Computed values

When interstitial C near the interface of SiO2 on the polar faces of 4H-SiC (model 3) (1.3 Å into the amorphous SiO2 from interface 1, the Si face, (0001), of 4H-SiC against SiO2, bonded to 1 O + 1 Si at charge +2, bonded to 1 O + 2 Si at charge -2) is calculated with HSE (remark: one site in one model; one charge is only metastable; includes a wider rearrangement of the stack; this method missed its lab check), the ε(+2/+1) − E_VBM, 4H-SiC is -0.12 eV, the ε(+2/+1) relative to the conduction band minimum of 4H-SiC, measured downward is 3.26 eV, the thermodynamic transition level ε(+2/+1) relative to the valence band maximum of amorphous SiO2 is 2.44 eV, the trap depth below the conduction band of amorphous SiO2, +2/+1 transition is 5.03 eV, the ε(-1/-2) − E_VBM, 4H-SiC is 3.41 eV and the ε(-1/-2) relative to the conduction band minimum of 4H-SiC, measured downward is -0.27 eV.